actinium rhodium hydride (AcRhH6) (R-3m) (-2% biaxial strain in the (0001) plane) was studied in HSE, where its strain component in the direction normal to (0001) equals 1.471 %.
potassium zinc arsenide (KZnAs) (P6_3/mmc) was studied in r2SCANh, where its calculated direct band gap equals 1.369 eV.
SrSc2O4 (Ama2) (+1% biaxial strain in the (010) plane) was studied in rigid-ion Morse (force field), where its strain energy per atom equals 0.936 meV atom⁻¹ and its average of the two in-plane principal stresses (tension taken as positive) equals 0.812 GPa.
Within GGA-PBEsol, Na2CaSnSTe3 (Cm) (remark: doubtful) is found to have a hole effective mass mh* harmonically averaged over directions of 0.974 m_e.
Within DFT-LDA, Ge3Sn (C2/m) is found to have a mean atomic volume of 24.5 Å³/atom.
Within GGA-PBEsol, Sc2MnAgC (P4/mmm) (+1.5% uniaxial strain along [001]) is found to have an average DOS within approximately ±0.4 eV of the Fermi level of 0.704 states/eV per atom, a maximum phonon frequency at Γ (simulation cell) of 706.8 1/cm, a maximum atom-resolved spin moment of 2.227 μ_B, a strain energy per atom of 2.280 meV atom⁻¹ and a σ_uniaxial (tensile > 0) of 3.414 GPa.
the Sr-Sn-Bi compound SrSn2Bi (P4/mmm) was studied in PET-MAD-S 1.6 (machine-learned potential), where its E_f equals -0.41 eV per atom.
stannite Cu2CoGeSe4 (on the lattice of Cu2CoSnSe4) was studied in GGA-PBEsol, where its average nearest-neighbour interatomic distance equals 2.389 Å and its average nearest-neighbor distance at the 4-coordinate Ge site equals 2.504 Å.
Within r²SCAN, CaHP (Pnma) is found to have a lowest q = 0 optical phonon frequency ν_opt (minus sign if imaginary) of 107.5 1/cm.
GaB4As3PSb (P1) (-2.4% uniaxial strain along [100], other dimensions held) was studied in r²SCAN, where its strain energy per atom equals 6.566 meV atom⁻¹ and its σ_uniaxial (tensile > 0) equals -5.676 GPa.
MnPt2 (Immm) (on the lattice of VPt2) was studied in GGA-PBEsol (remark: without LO-TO splitting), where its maximum zone-center phonon frequency (no LO-TO splitting) equals 221 1/cm.
Within GGA-PBEsol, calcium lanthanum tantalum oxide (Ca2LaTaO6) (C2/m) is found to have a bulk modulus K of 139 GPa.
La3As2Bi (P-3m1) was studied in HSE, where its mean atomic volume equals 31.7 Å³/atom.
NaCa4B3N6 (Im-3m) was studied in LAK, where its mean atomic volume equals 13.6 Å³/atom.
Within HSE, the W-Co-Al compound W2Co3Al (Cmmm) is found to have a mean atomic volume of 12.2 Å³/atom.
tungsten titanium silicide (WTiSi) (Pmmn) was studied in GGA-PBEsol, where its electron-phonon mass enhancement parameter λ equals 0.646 and its electron MFP at 300 K equals 3.281 nm.
cesium rubidium manganese oxide (CsRb2MnO4) (I-4) was studied in HSE, where its calculated band gap Eg equals 3.49 eV.
CsCdP (P-6m2) was studied in GGA-PBEsol, where its second-order elastic constant C33 equals 43.46 GPa, its second-order elastic constant C44 equals 12.25 GPa, its ν_VRH equals 0.249, its longitudinal sound speed in the polycrystalline material equals 3.430 km s⁻¹, its vt (polycrystal) equals 1.982 km s⁻¹ and its Debye characteristic temperature from elastic data equals 207.4 K.
barium copper silver oxide (Ba2CuAg3O4) (C2/m) was studied in GGA-PBEsol, where its ε(0) equals 18.2.
titanium gallium carbide (Ti6Ga2C) (P4/mmm) (+2% uniaxial strain along [001]) was studied in rMS-RPBEl, where its average DOS within approximately ±0.2 eV of the Fermi level equals 0.979 states/eV per atom.
Within HSE, the Pt-Zn compound Pt5Zn (Cmmm) is found to have an E_f of -0.33 eV per atom.
the La-Au-Cu compound La2AuCu (Fm-3m) was studied in r²SCAN, where its mean atomic volume equals 25.7 Å³/atom.
BaSr5Se2Te4 (C2/m) was studied in HSE (remark: doubtful: it includes the strain energy of another functional's geometry), where its ΔH_mix relative to Sr3SeTe2 (Immm) and Ba3SeTe2 (Immm) equals 6.038 meV atom⁻¹.
Within GGA-PBEsol, Al4PAs3 (Amm2) (remark: doubtful) is found to have a mean electronic dielectric constant ε∞ of 9.182, a mean phonon thermal conductivity κph at a temperature of 300 K of 45.62 W/(m·K), an isotopically pure lattice thermal conductivity κ_pure at 300 K, averaged over x, y and z of 45.62 W/(m·K) and a mean long-wavelength refractive index of 3.030.